Q: What does SOGGA give for a neutral Cu vacancy (site 1 of 3) in SnGa3Cu4Sr2 in P-4m2, tetragonal (30-atom supercell, referenced to the pure elements) (remark: doubtful: it includes the strain energy of another functional's geometry)?
A: The formation energy is 0.7 eV.

Q: What does PBEsol give for neutral interstitial C in Cu4Ca3 in R-3, rhombohedral (Cu-rich limit, 28-atom supercell)?
A: The formation energy is 1.2 eV.

Q: What does LDA give for a neutral Se vacancy (site 3 of 4) in ordered Hg0.5Zn0.5Se in P1, triclinic (32-atom supercell, referenced to the pure elements) (remark: doubtful: it includes the strain energy of another functional's geometry)?
A: The formation energy is 2.2 eV.

Task: estimate the r2SCAN result for a neutral native Ag interstitial in TaAg3SSe3 in R3m, rhombohedral (32-atom supercell, referenced to the pure elements).
Answer: formation energy 1.6 eV

Task: estimate the rVV10 result for neutral antisite Se on the Mo sublattice in MoW2Se2Te4 in P-6m2, hexagonal (36-atom supercell, referenced to the pure elements).
Answer: formation energy 3.7 eV

Task: estimate the PBEsol result for a neutral Ge vacancy (site 1 of 4) in Sn3Ge4SeTe6 in Cm, monoclinic (42-atom supercell, referenced to the pure elements).
Answer: formation energy 0.4 eV

Task: estimate the r2SCAN result for a neutral F vacancy in CoBaF6 in R-3m, rhombohedral (32-atom supercell, referenced to the pure elements).
Answer: formation energy 1.5 eV

Task: estimate the PET-OMat-S (machine-learned potential) result for a neutral Ga vacancy (site 4 of 5) in Sr2MgGa7 in P-4m2 (30-atom cell, from the pure elements).
Answer: formation energy 1.0 eV

Task: estimate the r2SCAN result for a neutral Au vacancy in AuLi2Ge in F-43m, cubic (32-atom supercell, referenced to the pure elements).
Answer: formation energy 1.9 eV

Q: What does HSE06 give for a neutral N vacancy (site 1 of 2) in B5N2PAs2 in Cm (30-atom cell, from the pure elements) (remark: doubtful: it includes the strain energy of another functional's geometry)?
A: The formation energy is 4.2 eV.

Task: estimate the BEEF-vdW result for a neutral La vacancy (next to 4 As, 4 Ge and 8 Pd) in Pd4La2Ge3As in P4mm, tetragonal (30-atom supercell, referenced to the pure elements) (remark: doubtful: it includes the strain energy of another functional's geometry).
Answer: formation energy 4.2 eV

Q: What does MACE-MPA-0 (machine-learned potential) give for a neutral C interstitial in Mo2CuAl9 in P312 (36-atom cell, from the pure elements)?
A: The formation energy is 1.6 eV.

Task: estimate the LDA result for a neutral native Ca interstitial in inverse perovskite TlCa3N (40-atom supercell, referenced to the pure elements) (remark: doubtful: it includes the strain energy of another functional's geometry).
Answer: formation energy 1.6 eV

Task: estimate the MS1 result for neutral interstitial H in ZnO in R3m, rhombohedral (O-rich limit, 32-atom supercell) (remark: doubtful: it includes the strain energy of another functional's geometry).
Answer: formation energy 1.6 eV

Task: estimate the PBEsol result for a neutral native B interstitial in RhW3B3 in Cmcm, orthorhombic (42-atom supercell, referenced to the pure elements).
Answer: formation energy 3.3 eV

Task: estimate the LDA result for a neutral Pt vacancy in Cu2PtMn in P4/mmm, tetragonal (32-atom supercell, referenced to the pure elements).
Answer: formation energy 2.6 eV

Task: estimate the TM result for a neutral O vacancy (5-fold site) in NbCa6O8 in Fm-3m, cubic (30-atom supercell, referenced to the pure elements) (remark: doubtful: it includes the strain energy of another functional's geometry).
Answer: formation energy 6.5 eV

Task: estimate the r2SCAN result for neutral antisite Na on the Ti sublattice in Ti2NaCl6 in P-31m, trigonal (27-atom supercell, referenced to the pure elements) (remark: doubtful).
Answer: formation energy -0.1 eV

Task: estimate the HSE06 result for a neutral Mg vacancy (next to 1 Au, 5 La, 4 Mg and 2 Ni) in AuNiLa2Mg4 in Amm2, orthorhombic (32-atom supercell, referenced to the pure elements) (remark: doubtful: it includes the strain energy of another functional's geometry).
Answer: formation energy 1.7 eV

Task: estimate the PET-OMat-S (machine-learned potential) result for neutral antisite Pd on the Zr sublattice in Pd3Zr in Pm-3m, cubic (Pd-rich limit, 32-atom supercell).
Answer: formation energy -1.1 eV

Task: estimate the PBEsol result for a neutral O vacancy in BaLaNO in Pmc21 (32-atom cell, from the pure elements).
Answer: formation energy 5.8 eV

Task: estimate the r²SCAN+rVV10 result for a neutral Sr interstitial in Sr2SnO4 in Pbam (28-atom cell, from the pure elements) (remark: doubtful: it includes the strain energy of another functional's geometry).
Answer: formation energy 3.2 eV

Task: estimate the r2SCAN result for neutral interstitial F in InZnCsCl6 in P312, trigonal (27-atom supercell, referenced to the pure elements) (remark: doubtful: it includes the strain energy of another functional's geometry).
Answer: formation energy -1.2 eV

Task: estimate the HSE06 result for a neutral vanadium vacancy in PtVNb6 in I4/mmm, tetragonal (32-atom supercell, referenced to the pure elements) (remark: doubtful: it includes the strain energy of another functional's geometry).
Answer: formation energy 2.0 eV